Computed values

When the reaction 5 Ti(CH3)Cl3(g) + 27/2 Si2Cl6(g) + 5/2 H2(g) → Ti5Si3(s) + 24 SiCl4(g) + 5 CH4(g) is calculated with optB88-vdW//rev-vdW-DF2 (remark: this method missed its lab check, putting depositions too far uphill), the electronic reaction energy is -2.28 eV, the reaction free energy with each gas at 1 bar (200 °C) is -5.15 eV, the reaction free energy with each gas at 1 bar (300 °C) is -5.74 eV and the reaction free energy with each gas at 1 bar (400 °C) is -6.28 eV.
When Al segregated to the coincidence interface between Ru(0001) and Si-terminated 3C-SiC(111) (solute replacing the most open Ru atom, one per 0.76 nm², 4:3 surface-cell coincidence, 30° rotation, strain on SiC 1.4% and 1.4%) is calculated with r2SCAN (remark: not checked against measurements; an idealized interface, with no sites tried inside the SiC), the segregation energy from a substitutional site in bulk Ru (negative if bound) is -0.60 eV.